DFT results

SnGe3 [P2/m], (100) surface, 20.5 Å film, hydrogen-capped by r2SCAN+rVV10 (remark: doubtful: it includes the strain energy of another functional's geometry) => surface formation energy with respect to the bulk and H₂ molecules 0.382 J m⁻²
Sn₂GeSi [Ama2], (010) surface plane, 12.1 Å layer with hydrogen surface passivation by PBEsol (remark: doubtful: the cell's symmetry or starting geometry may have kept it from a lower structure) => surface formation energy with respect to the bulk and H₂ molecules 0.474 J m⁻²
SiSn [P-3m1], (10-10) surface, 11.0 Å film, hydrogen-capped by SevenNet-l3i5 (machine-learned potential) => surface formation energy with respect to the bulk and H₂ molecules 0.459 J m⁻²
SnSiGe₂ [Pmc2₁], (010) surface plane, 21.3 Å layer with hydrogen surface passivation by vdW-DF2 (remark: doubtful: it includes the strain energy of another functional's geometry) => surface formation energy with respect to the bulk and H₂ molecules 0.384 J m⁻²
Si [P21/m], (001) surface, 15.7 Å film, hydrogen-capped by revTPSS (remark: doubtful: it includes the strain energy of another functional's geometry) => surface formation energy with respect to the bulk and H₂ molecules 0.070 J m⁻²
Si₃Ge₂Sn [I4̄m2], (100) surface plane, 8.0 Å layer with hydrogen surface passivation by MACE-MPA-0 (machine-learned potential) => surface formation energy with respect to the bulk and H₂ molecules 0.130 J m⁻²
Ge₅Si [P2₁/m], (100) surface plane, 13.8 Å layer with hydrogen surface passivation by r2SCAN+SOC => surface formation energy with respect to the bulk and H₂ molecules 0.467 J m⁻²
GeSi₃ [Pmmn], (001) surface plane, 5.5 Å layer with hydrogen surface passivation by r²SCAN (remark: doubtful: the cell's symmetry or starting geometry may have kept it from a lower structure) => surface formation energy with respect to the bulk and H₂ molecules 0.604 J m⁻²
SnGe [P6₃/mmc], (0001) surface plane, 14.1 Å layer with hydrogen surface passivation by r2SCAN+SOC (remark: doubtful: it includes the strain energy of another functional's geometry) => surface formation energy with respect to the bulk and H₂ molecules 0.425 J m⁻²
Ge₂Si₃ [C2/c], (001) surface plane, 9.3 Å layer with hydrogen surface passivation by LAK (remark: doubtful: it includes the strain energy of another functional's geometry) => surface formation energy with respect to the bulk and H₂ molecules 0.182 J m⁻²
Si₂GeSn [Fmm2], (010) surface plane, 19.4 Å layer with hydrogen surface passivation by r²SCAN => surface formation energy with respect to the bulk and H₂ molecules 0.305 J m⁻²
SnGe5 [Cmc21], (110) surface, 12.3 Å film, hydrogen-capped by LDA (remark: doubtful: it includes the strain energy of another functional's geometry) => surface formation energy with respect to the bulk and H₂ molecules 0.362 J m⁻²